We ran LAK on r2SCAN geometries on Si3Ge (space group P-4m2) with substitutional P occupying 3.12% of the Ge sublattice (3.8×10²⁰ atoms/cm³) (ordered alloy, periodic array of neutral dopants, at the undoped r2SCAN lattice, no spin-orbit coupling) (remark: not checked against measurements; the sampled k-points may miss some valleys) and found that its Fermi energy measured from the bottom of the conduction band in the dopant-free host with as many added electrons and a uniform neutralizing background is 0.266 eV. We ran TASK on r2SCAN geometries on Al-doped InGaZnO4 (R3m, 25% of Zn sites substituted, 3.1×10²¹ cm⁻³) (crystal with Ga and Zn in separate layers, periodic array of neutral dopants, at the undoped r2SCAN lattice, no spin-orbit coupling) (remark: not checked against measurements) and found that its Fermi energy measured from the bottom of the conduction band is 1.887 eV. When InGaZnO4:Hf (R3m) at a doping concentration of 7.7×10²⁰ cm⁻³ (6.25% of In replaced) (crystal with Ga and Zn in separate layers, periodic array of neutral dopants, at the undoped r2SCAN lattice, site symmetry 3m, no spin-orbit coupling) is calculated with LAK on r2SCAN geometries (remark: not checked against measurements; another form is close in energy, and other methods may prefer it), the rigid-band Fermi level above the CBM of the pristine host at the same electron density is 0.971 eV and the N(E_F) of the undoped host with rigid bands filled to the same electron concentration is 1.5e+21 per eV per cm³. When InAs (F-43m) with Si on 6.25% of the In sites (1.1×10²¹ cm⁻³) (periodic array of neutral dopants, at the undoped r2SCAN+rVV10 lattice, no spin-orbit coupling) is calculated with HSE06 on r2SCAN geometries (remark: not checked against measurements; the sampled k-points may miss some valleys), the Fermi energy measured from the bottom of the conduction band in the dopant-free host with as many added electrons and a uniform neutralizing background is 1.519 eV. When Ge-doped GaAs (F-43m, 6.9×10²⁰ cm⁻³, 3.12% of Ga sites substituted) (periodic array of neutral dopants, at the undoped r2SCAN lattice, no spin-orbit coupling) is calculated with r²SCAN (remark: not checked against measurements; the sampled k-points may miss some valleys), the Fermi energy measured from the bottom of the conduction band in the dopant-free host with as many added electrons and a uniform neutralizing background is 0.744 eV. We ran TASK on r2SCAN geometries on antimony-doped SnO2 (space group P42/mnm) with 6.25% of the tin substituted (1.7×10²¹ dopant atoms/cm³) (periodic array of neutral dopants, at the undoped r2SCAN lattice, no spin-orbit coupling) (remark: not checked against measurements) and found that its Fermi energy measured from the bottom of the conduction band in the dopant-free host with as many added electrons and a uniform neutralizing background is 1.505 eV. When SiGe (F-43m) with P on 3.7% of the Ge sites (8.7×10²⁰ cm⁻³) (ordered alloy, periodic array of neutral dopants, at the undoped r2SCAN lattice, no spin-orbit coupling) is calculated with r²SCAN (remark: not checked against measurements; the Fermi level is uncertain), the Fermi energy measured from the bottom of the conduction band is 0.249 eV. We ran HSE06 on r2SCAN geometries on Si (Fd-3m) with Sb on 1.85% of the Si sites (9.2×10²⁰ cm⁻³) (periodic array of neutral dopants, at the undoped r2SCAN lattice, no spin-orbit coupling) (remark: not checked against measurements) and found that its rigid-band Fermi level above the CBM of the pristine host at the same electron density is 0.267 eV and its N(E_F) of the undoped host with rigid bands filled to the same electron concentration is 6.2e+21 per eV per cm³. We ran r²SCAN on Sb-doped SiGe (F-43m, 8.7×10²⁰ cm⁻³, 3.7% of Ge sites substituted) (ordered alloy, periodic array of neutral dopants, at the undoped r2SCAN lattice, no spin-orbit coupling) (remark: not checked against measurements) and found that its Fermi energy measured from the bottom of the conduction band is 0.260 eV. We ran r²SCAN on 3C-SiC (F-43m) with N on 3.7% of the C sites (1.8×10²¹ cm⁻³) (periodic array of neutral dopants, at the undoped r2SCAN lattice, no spin-orbit coupling) (remark: not checked against measurements) and found that its rigid-band Fermi level above the CBM of the pristine host at the same electron density is 0.711 eV and its N(E_F) of the undoped host with rigid bands filled to the same electron concentration is 4.3e+21 per eV per cm³. We ran TASK on r2SCAN geometries on Fd-3m Si_(1−x)As_x with x = 0.463% (2.3×10²⁰ substitutional As atoms per cm³) (periodic array of neutral dopants, at the undoped r2SCAN lattice, no spin-orbit coupling) (remark: not checked against measurements) and found that its Fermi energy measured from the bottom of the conduction band in the dopant-free host with as many added electrons and a uniform neutralizing background is 0.123 eV. We ran LAK on r2SCAN geometries on β-Ga2O3 (space group C2/m) doped with 3.2×10²¹ cm⁻³ Ce (8.33% substitution on the Ga sublattice) (periodic array of neutral dopants, site beside 6 O, at the undoped r2SCAN lattice, no spin-orbit coupling) (remark: not checked against measurements; dopant states pin the Fermi level, so the carrier count is an estimate) and found that its Fermi energy measured from the bottom of the conduction band is 0.437 eV.